When GeMo2N4 (space group #29) (no spin) is calculated with r2SCAN, the calculated energy band gap is 0.00 eV.

We ran PBEsol on MnHfTi4N5 (space group P4/nmm) and found that its calculated energy band gap is 0.00 eV.

When GeRuO3 (space group #14) is calculated with r2SCAN, the calculated energy band gap is 0.00 eV.

We ran r2SCAN+rVV10 on GeMoO5 (space group #2) (no spin) and found that its calculated energy band gap is 1.02 eV.

We ran r2SCAN on AlGe3N5 (space group P63mc) and found that its calculated energy band gap is 1.81 eV.

When NiPt2 (space group #71) is calculated with r2SCAN, the calculated energy band gap is 0.00 eV.

When AlIr(OH)6 (space group #4) is calculated with HSE06, the calculated energy band gap is 4.70 eV.

When SiP2N4S (space group #62) is calculated with r2SCAN+rVV10, the calculated energy band gap is 2.19 eV.

We ran r2SCAN on PaSc3Ir4Sb4 (space group #215) and found that its calculated energy band gap is 0.00 eV.

We ran r2SCAN on Ni2Cu (space group #164) and found that its calculated energy band gap is 0.00 eV.

We ran GW (G₀W₀@r2SCAN) on ordered Cs0.75Li0.25Ge (space group #62) (start: r²SCAN) and found that its calculated energy band gap is 2.06 eV.

We ran DD-r2SCANH on K7P3 (space group #194) and found that its calculated energy band gap is 0.98 eV.